trigonal Pt₃Si₆Ti (P3m1, No. 156) was studied in MACE-MPA-0 (machine-learned potential), where its lowest optical phonon at the zone centre (negative if imaginary) equals 37.41 cm⁻¹.